[r2SCAN+rVV10] amorphous gallium-antimony-tellurium-selenium (17 at.% Ga, 37 at.% Sb, 40 at.% Te and 6 at.% Se) (remark: a learned potential made the glass; this method failed its lab check; its conductivities tend to be low): Allen–Feldman thermal conductivity κAF at T = 100 K = 0.134 W/(m K), Allen–Feldman thermal conductivity κAF at T = 150 K = 0.139 W/(m K), Allen–Feldman thermal conductivity κAF at T = 200 K = 0.141 W/(m K), Allen–Feldman thermal conductivity κAF at T = 250 K = 0.142 W/(m K), Allen–Feldman thermal conductivity κAF at T = 400 K = 0.143 W/(m K), Allen–Feldman thermal conductivity κAF at T = 500 K = 0.143 W/(m K)